Calculated properties

When a two-dimensional crystal of Sb2 Te3 is calculated with HSEsol, the valence band maximum below the vacuum level is 5.41 eV.
We ran LDA on the (11-20) surface of MgZnO2 (R3m) (8.2 Å film) and found that its valence band maximum below the vacuum level is 5.95 eV.
We ran r2SCAN on the (010) surface of monoclinic ZrO2 (P21/c) (10.4 Å film) and found that its valence band maximum below the vacuum level is 3.73 eV.
When a (11-20)-oriented Al3 As5 Ga2 surface (#8) (4.0 Å film) is calculated with PBEsol, the valence band maximum below the vacuum level is 5.48 eV.
We ran PBE on a (110)-oriented N2 O1 Ti2 surface (#36) (10.3 Å film) and found that its valence band maximum below the vacuum level is 4.67 eV.
We ran PW91 on a (001)-oriented Hf1 O1 S1 surface (#198) (5.7 Å film) and found that its valence band maximum below the vacuum level is 5.74 eV.
Measurements on HgTe (F-43m) find an ionisation energy of 5.5 eV (photoelectric threshold). When the (10-10) surface of cinnabar HgTe (P3121) (10.4 Å film) is calculated with PBE+D3(BJ), the valence band maximum below the vacuum level is 4.79 eV.
When the (11-20) surface of SnSi3 (P3m1) (6.1 Å film, hydrogen-capped) is calculated with LDA, the valence band maximum below the vacuum level is 5.22 eV.
In the lab, the (110) surface of In1 Sb1 (F-43m) shows an ionisation energy of 4.77 eV (single crystal, (110) face, photoelectric threshold). When a (110)-oriented In1 Sb1 surface (9.4 Å film) is calculated with HSE03, the valence band maximum below the vacuum level is 4.85 eV.
When a (100) slab of O4 Ti1 Zr1 (about 10 Å thick, with Se for the outermost O) is calculated with r2SCAN, the valence band maximum below the vacuum level is 7.23 eV.
When the (10-11) surface of Li2ZrN2 (P-3m1) (10.0 Å film) is calculated with revPBE, the valence band maximum below the vacuum level is 3.35 eV.
We ran revTPSS on a (110)-oriented Mg1 P2 Sn1 surface (#122) (4.2 Å film) and found that its valence band maximum below the vacuum level is 5.75 eV.
We ran LDA on a sheet of BiSbSeTe2 (C2/m) (1 layer) and found that its valence band maximum below the vacuum level is 5.35 eV.
We ran r2SCAN on a (010)-oriented Al5 As2 P2 Sb1 surface (#44) (6.0 Å film) and found that its valence band maximum below the vacuum level is 5.04 eV.
We ran r2SCAN on the (11-20) surface of Ge5Si (P3m1) (8.1 Å film, hydrogen-capped) and found that its valence band maximum below the vacuum level is 4.68 eV.
We ran LDA on a sheet of InGaSe2 (P63mc) (1 layer) (remark: doubtful) and found that its valence band maximum below the vacuum level is 5.94 eV.
When a (010)-oriented Hf1 O4 Zr1 surface (#7) (5.3 Å film) is calculated with PBE, the valence band maximum below the vacuum level is 7.22 eV.
When the (010) surface of GaAl2P3 (Imm2) (17.4 Å film) is calculated with HSE06@PBE, the valence band maximum below the vacuum level is 6.01 eV.
We ran LDA on the (11-20) surface of Si2GeSn (R3m) (6.1 Å film, hydrogen-capped) and found that its valence band maximum below the vacuum level is 4.81 eV.
We ran HSE06@PBE on a (010)-oriented Be3 O4 Zn1 surface (#38) (17.0 Å film) and found that its valence band maximum below the vacuum level is 7.91 eV.
Measurements on S2 Sn1 (P-3m1) find an ionisation energy of 6.54 eV. When a (110)-oriented S2 Sn1 surface (#122) (11.7 Å film) is calculated with PBEsol, the valence band maximum below the vacuum level is 6.46 eV.
Experiment gives AlSb (phase not stated) an ionisation energy of 5.22 eV (photothreshold). When a (10-10)-oriented wurtzite AlSb surface (3.8 Å film) is calculated with PBE0@PBE, the valence band maximum below the vacuum level is 5.95 eV.
We ran HSE06 on tin-site indium in a sheet of S2 Sn1 Zn1 (11.1% In) (remark: doubtful) and found that its valence band maximum below the vacuum level is 6.20 eV.
When a (110)-oriented C2 Ge1 Si1 surface (#122) (7.9 Å film, hydrogen-capped) is calculated with PBE, the valence band maximum below the vacuum level is 4.84 eV.